Calculated properties

PBEsol+D3 predicts that N$_2$S$_3$O (#9) (at 8 GPa) has a lowest zone-centre optic mode frequency (negative when imaginary) of 86.66 cm⁻¹.